DFT results

[r²SCAN] ScV2 (I4/mmm, No. 139): interband ε2 (0.5 eV) = 33, interband ε2 (0.75 eV) = 24, interband ε2 (1 eV) = 25, interband ε2 (1.25 eV) = 20, interband ε2 (1.5 eV) = 19, interband ε2 (2 eV) = 25